DFT results

At the r²SCAN level, Cu3 Ge1 Y1 (space group P4mm, No. 99) shows a V/N of 16.3 Å³ per atom.

According to GGA-PBEsol, As2 B1 Ga2 Sb1 (space group P3m1, No. 156) (remark: doubtful) has a mean high-frequency relative permittivity of 13.39, an average κ_L at room temperature of 35.00 W m⁻¹ K⁻¹, an in-plane (⊥ c) lattice thermal conductivity at room temperature of 38.72 W m⁻¹ K⁻¹, a c-axis component of the lattice thermal conductivity tensor at room temperature of 27.56 W m⁻¹ K⁻¹, a mean κ_lat of the monoisotopic crystal at room temperature of 36.08 W m⁻¹ K⁻¹ and a long-wavelength index of refraction (isotropic average) of 3.660.

According to r²SCAN, Cu1 Zn2 (space group P4/nmm, No. 129) ((001) plane strained biaxially by -1.2%) (remark: without LO-TO splitting) has a highest phonon wavenumber at q = 0 (without LO–TO splitting) of 223 1/cm.

According to PET-OMat-S (machine-learned potential), Cu2 Hg1 Se2 Te2 Zr1 (space group Fmm2, No. 42) ((100) plane strained biaxially by +2%) has a V/N of 28.4 Å³ per atom.

At the mBEEF level, Mo1 P4 Re2 Ta1 (space group P3m1, No. 156) shows a V/N of 14.2 Å³ per atom.

According to TPSS, hcp calcium metal (remark: doubtful: it includes the strain energy of another functional's geometry) has an energy relative to fcc of 1.73 meV/atom.

According to HSE, Al3 As4 Bi1 In2 (space group R3m, No. 160) (remark: doubtful: it includes the strain energy of another functional's geometry) has a heat of formation of -0.38 eV/atom.

At the HSE level, As2 In4 N1 P1 (space group R3m, No. 160) (ε_[1-100] = -2%, uniaxial) shows an energy difference ΔE with respect to the unstrained lattice of 2.229 meV/atom and an applied uniaxial stress (σ > 0 for tension) of -1.532 GPa.

According to HSE, Li1 Na1 S1 (space group P4/nmm, No. 129) has a theoretical band gap E_g of 4.21 eV.

According to HSE, Br1 Cl3 K1 Na2 Tl1 (space group Pm, No. 6) ((001) plane strained biaxially by +3%) has a d_max from Br to its first coordination shell of 3.286 angstrom and a (001) out-of-plane strain of -2.679 %.

At the r²SCAN level, Ca2ZrMnO6 (space group Fm-3m) (remark: not the ground state) shows a V/N of 11.9 Å³ per atom.

According to rVV10, Cr1 Ni3 P3 Pd2 (space group Amm2, No. 38) has a heat of formation of -0.39 eV/atom.